r²SCAN predicts that the point defect Au_Li in ferroelectric lithium metaniobate has a distance from the Au atom to its nearest neighbour, O (charge +4) of 2.00 Å, a displacement of the Au atom from the lattice site (charge +4) of 0.20 Å, a distance from the Au atom to its nearest neighbour, O (charge +2) of 2.02 Å, a displacement of the Au atom from the lattice site (charge +2) of 0.08 Å, a distance from the Au atom to its nearest neighbour, O (charge 0) of 2.13 Å and a displacement of the Au atom from the lattice site (charge 0) of 0.79 Å.
HSE gives the point defect Au_Li in ferroelectric lithium metatantalate in R3c a distance from the Au atom to its nearest neighbour, O (charge +4) of 1.97 Å, a displacement of the Au atom from the lattice site (charge +4) of 0.30 Å, a distance from the Au atom to its nearest neighbour, O (charge +2) of 1.96 Å, a displacement of the Au atom from the lattice site (charge +2) of 0.75 Å, a distance from the Au atom to its nearest neighbour, O (charge 0) of 2.16 Å and a displacement of the Au atom from the lattice site (charge 0) of 0.62 Å.
DD-RSH-CAM predicts that the point defect Au_Y in rhombohedral yttrium oxide fluoride (remark: this charge state isn't settled) has a distance from the Au atom to its nearest neighbour, O (charge +4) of 1.92 Å, a displacement of the Au atom from the lattice site (charge +4) of 0.14 Å, a distance from the Au atom to its nearest neighbour, O (charge +3) of 1.92 Å, a displacement of the Au atom from the lattice site (charge +3) of 0.16 Å, a distance from the Au atom to its nearest neighbour, O (charge +2) of 1.90 Å and a displacement of the Au atom from the lattice site (charge +2) of 0.82 Å.
HSE gives the point defect Au_i in yttrium aluminum garnet (Y3Al5O12) a distance from the Au atom to its nearest neighbour, O (charge +3) of 1.90 Å, a distance from the Au atom to its nearest neighbour, O (charge +1) of 1.95 Å and a distance from the Au atom to its nearest neighbour, O (charge -1) of 2.37 Å.
HSE gives interstitial Au in HfZrO4 in Cmmm (remark: this charge state isn't settled) a distance from the Au atom to its nearest neighbour, O (charge -2) of 2.35 Å, a distance from the Au atom to its nearest neighbour, O (charge -3) of 2.32 Å and a distance from the Au atom to its nearest neighbour, O (charge -5) of 2.43 Å.